Calculated properties

Q: What does HSE give for a (100) slab of tetragonal CdZn$_{4}$Te$_{5}$ (cadmium zinc telluride) (I$\bar{4}$, no. 82) (9.7 Å thick film)?
A: The computed electronic band gap is 2.14 eV.

Q: What does r²SCAN give for a (100) slab of monoclinic Zr$_{2}$CoGe (zirconium cobalt germanide) (P2$_{1}$/m, no. 11) (10.1 Å thick film)?
A: The computed electronic band gap is 0.00 eV.

Task: estimate the HSEsol result for a (11$\bar{2}$0) slab of trigonal tristrontium dibismuthide (Sr$_{3}$Bi$_{2}$) (P$\bar{3}$m1, no. 164) (11.2 Å thick film).
Answer: computed electronic band gap 0.56 eV

Q: What does r2SCAN+D3(BJ) give for an ultrathin sheet of monoclinic Sn$_{4}$GeSe$_{10}$ (C2/m, no. 12) (1 monolayer)?
A: The computed electronic band gap is 0.78 eV.

Task: estimate the HSE result for a (001) slab of Ti$_{5}$O$_{2}$ (titanium oxide) (approximately 8 Å thick, with V on the outermost Ti sites).
Answer: computed electronic band gap 0.00 eV

Task: estimate the vdW-DF2 result for a (110) slab of tetragonal Ru$_{2}$CoCuAl$_{2}$ intermetallic (P4/mmm, no. 123) (8.2 Å thick film).
Answer: computed electronic band gap 0.00 eV

Task: estimate the HSE result for a (110) slab of cubic LiTaIrAl intermetallic (F$\bar{4}$3m, no. 216) (10.8 Å thick film).
Answer: computed electronic band gap 0.00 eV

Task: estimate the MS0 result for monoclinic Cd$_{3}$S$_{2}$Te (C2/c, no. 15).
Answer: computed electronic band gap 0.00 eV

Task: estimate the HSE result for the monoclinic Ti$_{6}$CN$_{2}$O$_{3}$(100) surface (C2/m, no. 12) (6.4 Å thick film).
Answer: computed electronic band gap 0.00 eV

Task: estimate the vdW-DF2 result for a (10$\bar{1}$0) slab of hexagonal Sc$_{8}$Te (scandium telluride) (P$\bar{6}$2m, no. 189) (21.7 Å thick film).
Answer: computed electronic band gap 0.00 eV

Task: estimate the GW (G0W0 from r2SCAN) result for monoclinic In$_{2}$Al$_{3}$Ga$_{3}$Te$_{4}$S$_{4}$ (Cm, no. 8).
Answer: computed electronic band gap 0.82 eV

Task: estimate the HSE result for a (010) slab of monoclinic Sr$_{2}$MgPt$_{2}$Sn$_{3}$ intermetallic (Cm, no. 8) (11.1 Å thick film).
Answer: computed electronic band gap 0.00 eV